compound; space group; functional; result
Bi2UO6; P-3m1; r2SCAN+D4; volume per atom 13.8 Å³/atom
BaKSb2O6; Fm-3m, no. 225; r2SCAN, from the optical spectrum; free-carrier plasma frequency ωp 4.10 eV
NaBiO2; C2/c; HSE06; calculated minimum vertical gap between the valence and conduction bands 1.88 eV
KTh2V3O12; C2/c; an optimally tuned hybrid (PBE-based); "optimally tuned αSR 21.7 %; spread of the Wannier function used for tuning 1.08 Å²"
PdNa2Cl4; P4/m, no. 83; r²SCAN; formation energy per atom -1.46 eV atom⁻¹
GaOCl; Pca21, no. 29; r2SCAN+rVV10; "lowest optical phonon frequency ω_opt(Γ) 28 cm-1; maximum zone-center phonon frequency with LO-TO splitting 735 cm-1"
Al3Li4Si3O12Cl; P-43n, no. 218; r2SCAN, of the electrons alone, at long wavelengths; "optical anisotropy Δn 0.000; index of refraction 1.540"
CuSn; P6/mmm; PBE; formation energy per atom 0.07 eV atom⁻¹
CaZn5; P6/mmm; r²SCAN; line resistivity at 8 nm linewidth and 300 K (square cross-section, r2SCAN) 17.4 μΩ·cm
Cu4RbTeS2; P4/mmm, no. 123; r²SCAN; line resistivity at 8 nm linewidth and 300 K (square cross-section, r2SCAN) 44.0 μΩ·cm
Ta2LiS4; P-3m1, no. 164; PBEsol; line resistivity at 8 nm linewidth and 300 K (square cross-section) 61.0 μΩ·cm
CuPaCl6; R-3; r²SCAN; static εr 9.7